Calculated properties

With mBEEF, we obtain for Fe3 La1 O9 Sr2 in No. 164 a magnetic moment per atom of 0.8 μB per atom. Calculations on Ag1 Ti1 in No. 141 with r²SCAN yield a magnetic moment per atom of 0.8 μB per atom. Calculations on Co2Pt2NiAl in C2/m (spins parallel) with DFT-LDA yield a magnetic moment per atom of 0.6 μB per atom. Calculations on Cl6 Cs2 Np1 in No. 225 with r²SCAN yield a magnetic moment per atom of 0.3 μB per atom. With vdW-DF-cx, we obtain for MgCoIrSn in F-43m (+3% biaxial strain in the (110) plane, other dimensions held) a magnetic moment per atom of 0.1 μB per atom. Calculations on cobalt metastannate in No. 148 (-2% [0001] uniaxial strain) with GGA-PBEsol yield a magnetic moment per atom of 0.6 μB per atom. Calculations on FeIrNiGa in F-43m with HSE yield a magnetic moment per atom of 1.4 μB per atom. With r²SCAN, we obtain for Ga1 Mn4 V3 in No. 166 (remark: doubtful) a magnetic moment per atom of 0.6 μB per atom. With DFT-LDA, we obtain for Ni7 Pd2 in No. 162 a magnetic moment per atom of 0.6 μB per atom. Calculations on La1 Mn1 Sn2 Ti1 in No. 119 with mBEEF (remark: doubtful) yield a magnetic moment per atom of 0.4 μB per atom. Calculations on WFeRu6 in P4/mmm (+1.12% shear strain between [001] and [110]) with HSE (remark: not the ground state) yield a magnetic moment per atom of 0.0 μB per atom. With PBEsol+SOC, we obtain for Ge2 Pd2 U1 in No. 139 (remark: not the ground state) a magnetic moment per atom of 0.3 μB per atom. Calculations on Fe1 Pt5 in No. 123 (ferromagnetic alignment) with AM05 yield a magnetic moment per atom of 0.5 μB per atom. With GGA-PBEsol, we obtain for Fe5 Sc4 Zr1 in No. 123 (under 6 GPa pressure) a magnetic moment per atom of 0.2 μB per atom. With GGA-PBEsol, we obtain for Cr1 Cu2 Na2 Te4 in No. 12 a magnetic moment per atom of 0.3 μB per atom. With HSE, we obtain for Co5 Nb2 W1 in No. 44 (lattice fixed to that of Nb2WMo5) a magnetic moment per atom of 1.2 μB per atom.